Calculated properties

* TlTaO₂I₂ (No. 38): r²SCAN+rVV10 V/N 25 A^3/atom
* Ti2MoSnH2 (P42/mmc), element: H: a learned potential, harmonic, on a structure that the potential relaxed and DFT didn't MLIP-predicted lowest ω_opt(Γ) (< 0 if imaginary) 108 cm^-1, maximum phonon frequency at Γ from a machine-learned interatomic potential (no NAC) 1534 cm^-1, lowest phonon frequency at cell-doubling wavevectors from a machine-learning potential (negative if imaginary) 77 cm^-1, imaginary soft-mode frequency from an ML potential (most negative value, 0 if none) 0 cm^-1, upper limit of the phonon spectrum predicted by an ML potential 1543 cm^-1, ⟨ω_ph⟩ (ML potential) 546 cm^-1
* BeThO3 (P21): r²SCAN+rVV10 V/N 12 A^3/atom
* SrLaOs₂N₄ (No. 123): r²SCAN r2SCAN resistivity of a square wire of width 8 nm at 300 K 10.8 μΩ cm
* thortveitite-type Mg₂P₂O₇: HSE magnetization M 0.0 μ_B/atom
* CaNH (No. 62): r²SCAN high-frequency dielectric constant ε_∞ 4.41, minimum optical phonon frequency at q = 0 -51 cm^-1, highest zone-centre phonon wavenumber with the longitudinal-optical (LO) correction 3379 cm^-1
* SnPO3F (P1): r²SCAN maximum thickness-extensional electromechanical coupling k_t² 29.6 %, maximum longitudinal piezoelectric stress coefficient 0.73 C m⁻², maximum e31,f 0.30 C m⁻², piezoelectric d coefficient for hydrostatic loading 33.0 pC/N
* Heusler Pd2MnAl (Fm-3m): r²SCAN V/N 15 A^3/atom